{"compound": "abstraction reaction SiH(CH3)3 + CH3 → Si(CH3)3 + CH4 in the gas phase", "method": "PW6B95-D3(BJ)//ωB97X-D3(BJ)", "reaction enthalpy at 298 K [kJ/mol]": -50.3}
{"compound": "gas-phase formation of Nb(OH)2Cl3 and HCl from Nb(OH)Cl4 and H2O by protonolysis", "method": "CCSD(T)//ωB97X-D3(BJ)", "remark": "the same calculation in ωB97M-V missed its lab check on transition metals' reaction enthalpies", "reaction enthalpy at 298 K [kJ/mol]": -5.5}
{"compound": "gas-phase oxygen transfer Ru(CH3)Cp(CO) + N2O → RuO(CH3)Cp(CO) + N2", "method": "PBE0-D3(BJ)//ωB97X-D3(BJ)", "remark": "the same calculation in ωB97M-V missed its lab check on transition metals' reaction enthalpies", "reaction enthalpy at 298 K [kJ/mol]": -126.5}
{"compound": "the gas-phase ligand exchange TaH3F2 + SiH4 → TaH4F + SiH3F", "method": "PW6B95-D3(BJ)//ωB97X-D3(BJ)", "remark": "not checked against measurements", "reaction enthalpy at 298 K [kJ/mol]": 110.1}
{"compound": "the gas-phase reaction Hf(CH3)2Cp2 + SiH(NH2)3 → HfH(CH3)2Cp + Si(NH2)3(cyclo[CHCHCHCHCH])", "system": "second reactant: a molecular model of a hydride on nitride; surface modeled: silicon nitride", "method": "PBE0-D3(BJ)//ωB97X-D3(BJ)", "remark": "not checked against measurements", "reaction enthalpy at 298 K [kJ/mol]": 172.4}
{"compound": "gas-phase ligand exchange Ir(acac)(cod) + SiH3N(CH3)2 → Ir(N(CH3)2)(cod) + SiH3OC(CH3)(CHC(CH3)(O))", "system": "acac: acetylacetonate, cod: 1,5-cyclooctadiene", "method": "PBE0-D3(BJ)//ωB97X-D3(BJ)", "remark": "not checked against measurements", "reaction enthalpy at 298 K [kJ/mol]": 165.4}
{"compound": "the gas-phase ligand exchange NiH(tmeda)Cl + SiH4 → NiH2(tmeda) + SiH3Cl", "system": "tmeda: tetramethylethylenediamine", "method": "PBE0-D3(BJ)//ωB97X-D3(BJ)", "remark": "not checked against measurements; a ground state's spin is unsure", "reaction enthalpy at 298 K [kJ/mol]": 66.2}
{"compound": "metathesis reaction Al(C2H5)2Cl + Zn(C2H5)2 → Al(C2H5)3 + Zn(C2H5)Cl in the gas phase", "method": "PW6B95-D3(BJ)//ωB97X-D3(BJ)", "remark": "not checked against measurements", "reaction enthalpy at 298 K [kJ/mol]": 12.2}
{"compound": "the gas-phase abstraction Ir(Me-amd)(CO)2 + CH3 → Ir(CH3NC(CH3)NCH2)(CO)2 + CH4", "system": "Me-amd: N,N'-dimethylacetamidinate", "method": "ωB97M-V//ωB97X-D3(BJ)", "remark": "this method missed its lab check on transition metals' reaction enthalpies", "reaction enthalpy at 298 K [kJ/mol]": -73.6, "Gibbs energy of reaction at 100 °C and 1 bar [kJ/mol]": -65.4, "Gibbs energy of reaction at 200 °C and 1 bar [kJ/mol]": -63.8, "Gibbs energy of reaction at 300 °C and 1 bar [kJ/mol]": -62.2, "Gibbs energy of reaction at 400 °C and 1 bar [kJ/mol]": -60.6}
{"compound": "gas-phase formation of BF3 and CH4 from BF2CH3 and HF by protonolysis", "method": "ωB97M-V//ωB97X-D3(BJ)", "reaction enthalpy at 298 K [kJ/mol]": -124.2, "Gibbs energy of reaction at 100 °C and 1 bar [kJ/mol]": -113.7, "Gibbs energy of reaction at 200 °C and 1 bar [kJ/mol]": -110.9, "Gibbs energy of reaction at 300 °C and 1 bar [kJ/mol]": -107.9, "Gibbs energy of reaction at 400 °C and 1 bar [kJ/mol]": -104.8}
{"compound": "the gas-phase addition MoOCl4 + HF → Mo(OH)Cl4F", "method": "PBE0-D3(BJ)//ωB97X-D3(BJ)", "remark": "not checked against measurements", "reaction enthalpy at 298 K [kJ/mol]": 54.3}
{"compound": "metathesis reaction ScH2Cl + SiH4 → ScH3 + SiH3Cl in the gas phase", "method": "PBE0-D3(BJ)//ωB97X-D3(BJ)", "remark": "not checked against measurements", "reaction enthalpy at 298 K [kJ/mol]": 146.2}